First-principles data

Crystal & Space group & System & Method & Remark & Result \\
\hline
Al2NP & P3m1, no. 156 & - & DFT-HSE06 & - & calculated min. direct gap 0.350 eV \\
HfGeO4 & Cmmm, no. 65 & - & DFT-HSE06 & - & calculated min. direct gap 3.392 eV \\
LaNiO3 & Imma, no. 74 & - & DFT (LDA) & doubtful: it includes the strain energy of another functional's geometry & heat of formation -2.58 eV atom⁻¹ \\
CsRbAuP & P21/m, no. 11 & - & r²SCAN+D3(BJ)-ATM & - & atomic volume 32.5 Å^3/atom \\
Au2GaAlO4 & P-6m2 & - & DFT-HSE06 & - & calculated band gap E_g 1.24 eV \\
GeSi5C5Sn & P3m1, no. 156 & - & DFT-r2SCAN & - & atomic volume 12.6 Å^3/atom \\
MgCd2HgTe4 & Pm, no. 6 & - & DFT-PBEsol & without LO-TO splitting & maximum zone-center phonon frequency (no LO-TO splitting) 249 cm^-1 \\
AlInGaBAs4 & Pm & at 3 GPa & PET-OMat-S (machine-learned potential) & - & atomic volume 21.4 Å^3/atom \\
Pb2Zn2Se3Te & R3m, no. 160 & on the lattice of Cd2Zn2Se3Te & M06-SX & - & calculated min. direct gap 1.478 eV \\
NbCoNiAl & F-43m, no. 216 & at 6 GPa & PBEsol+SOC & - & D(E) averaged from about 0.2 eV below to about 0.2 eV above E_F 1.009 states/eV per atom; largest on-site spin moment 0.458 Bohr magnetons; maximum absolute m_orb over all atomic sites 0.024 Bohr magnetons \\
LuScB2O6 & R-3, no. 148 & -1% uniaxial strain along [0001] & DFT-r2SCAN & - & minimum optical phonon frequency ω_min at the Γ point (imaginary modes negative) 133.3 cm^-1 \\
BaPdPO6 & P312 & - & rev-vdW-DF2 & - & atomic volume 13.6 Å^3/atom \\
Li2Zn & Cmcm, no. 63 & - & SevenNet-0 (machine-learned potential) & - & atomic volume 15.8 Å^3/atom \\
Ba5Au2O8 & I4/mmm, no. 139 & - & DFT-r2SCAN & - & atomic volume 17.5 Å^3/atom \\
CuAuSn & F-43m, no. 216 & - & r²SCAN-L & - & atomic volume 19.5 Å^3/atom \\
LiAgAl2Te2Se2 & C2, no. 5 & - & DFT-r2SCAN & - & heat of formation -0.79 eV atom⁻¹ \\